Calculated properties

Within rev-vdW-DF2, a single In atom adsorbed on Si(111) with a monolayer of H (one atop each top-layer Si atom) (no reaction with the surface) (remark: the same calculation in r2SCAN+rVV10 missed its lab check) is found to have an Eb = E_slab + E_atom − E_slab+atom of 0.79 eV.